compound & symmetry & case & measured & theory & remark & result \\
\hline
monoclinic Ge$_{3}$Si$_{5}$C$_{4}$ & Pm & - & - & LDA & - & density of states within about 0.4 eV of the Fermi level 0.171 states/eV per atom \\
orthorhombic MgCaAsI & Pmm2 & +3% biaxial strain in the (001) plane, other dimensions held & - & GW (G0W0 from PBE) & - & calculated smallest direct gap 2.218 eV \\
Ga2SbB3N6 & P3m1 & - & - & PET-MAD-S 1.6 (machine-learned potential) & - & formation energy -0.25 eV/atom \\
cubic Co$_{3}$Ni & Pm$\bar{3}$m & - & - & PET-OMat-S (machine-learned potential) & - & volume 10.8 Å³/atom \\
SiO2 & I41/amd & at 4 GPa & - & r²SCAN & doubtful: it includes the strain energy of another functional's geometry & enthalpy relative to the P41212 structure 90.90 meV/atom \\
rhombohedral zinc silicon nitride & R3m & - & - & r²SCAN & - & hole mass (harmonic mean over directions) 0.684 m_e; shear modulus (Hill average) 100.1 GPa; Young's modulus (Hill average) 255.2 GPa; elastic constant C11 353.6 GPa; elastic constant C12 122.0 GPa \\
hexagonal NiAuO$_{2}$ & P6$_{3}$/mmc & - & - & LDA & - & magnetic moment 0.12 μB/atom \\
orthorhombic MoW$_{2}$O$_{9}$ & Cmmm & +2.4% biaxial strain in the (001) plane & - & GGA-PBEsol & - & mean in-plane stress, positive in tension 10.06 GPa \\
trigonal TaZrHfN$_{3}$ & P3m1 & - & - & r²SCAN+SOC & - & formation energy -1.60 eV/atom \\
Sc2AlN3 & P-3m1 & - & - & MACE-MPA-0 (machine-learned potential) & - & shear modulus (Hill average) 142.6 GPa; Young's modulus (Hill average) 350.1 GPa; elastic constant C11 421.9 GPa; elastic constant C12 131.4 GPa; elastic constant C13 86.75 GPa; elastic constant C33 471.2 GPa \\
tetragonal TaSc$_{2}$KO$_{6}$ & P4mm & - & - & HSEsol & - & calculated smallest direct gap 3.679 eV \\
monoclinic MoNbGe$_{2}$Si$_{2}$ & Pm & -0.75% biaxial strain in the (001) plane & - & GGA-PBE & - & density of states within about 0.4 eV of the Fermi level 0.331 states/eV per atom; energy relative to the unstrained cell 1.873 meV/atom; mean in-plane stress, positive in tension -2.562 GPa \\
trigonal Al$_{2}$In$_{2}$N$_{3}$Sb & P3m1 & -2% biaxial strain in the (0001) plane & - & r²SCAN+D3(BJ) & - & lattice constant a 3.147 Å; lattice constant c 14.75 Å; density 5.873 g/cm³; mean distance to the nearest neighbour 2.058 Å; shortest distance from In to its first shell of neighbours 2.052 Å; longest distance from In to its first shell of neighbours 2.228 Å \\
orthorhombic GaIn$_{2}$PSb$_{2}$ & Imm2 & +5.4% shear strain between [100] and [001] & - & PET-OMat-S (machine-learned potential) & without LO-TO splitting & highest zone-center phonon 287 cm-1 \\
rhombohedral Mg$_{2}$SSe & R$\bar{3}$m & - & - & SevenNet-0 (machine-learned potential) & - & volume 19.4 Å³/atom \\
gray selenium (Se) & - & -1.6% biaxial strain in the (10-10) plane & - & PBEsol+D3(BJ) & - & lowest optical phonon at the zone centre (negative if imaginary) 130.1 cm⁻¹ \\
hexagonal iron telluride & P6$_{3}$/mmc & - & FeTe (P4/nmm): ordered moment 2 μB (for Fe) & rSCAN & - & density of states within about 0.2 eV of the Fermi level 0.862 states/eV per atom; mean Fermi velocity 3.642 10⁵ m/s; spin polarisation near the Fermi level -42.52 %; largest spin moment on one atom 2.374 μB \\
WSeTe & - & two-dimensional (2D) nanosheet & - & TPSS & - & calculated smallest direct gap 1.448 eV \\
orthorhombic Mn$_{2}$SSe & C222 & +1.12% shear strain between [001] and [100] & - & GGA-PBE & doubtful: differences from other cells or methods may come from unequal k-meshes, smearings or other settings & largest spin moment on one atom 3.896 μB \\
Ca4PBiO & I4mm & on the lattice of Ca4AsBiO & - & HSE06@PBE & - & calculated smallest direct gap 2.096 eV \\
Ga2PAs & P3m1 & +2.4% biaxial strain in the (0001) plane, other dimensions held & - & GFN1-xTB (tight binding) & - & energy relative to the unstrained cell 12.22 meV/atom; mean in-plane stress, positive in tension 3.308 GPa \\
monoclinic LaPb$_{2}$PS$_{6}$ & C2/m & - & - & GGA-PBE & - & mean distance from the La site to its 6 nearest neighbours 2.837 Å \\
InGaAlN3 & Cm & - & - & r²SCAN & - & electron effective mass 0.18 m_e \\
Zr2TaTiSi4 & Pm & - & - & PET-OMat-S (machine-learned potential) & - & volume 16.4 Å³/atom \\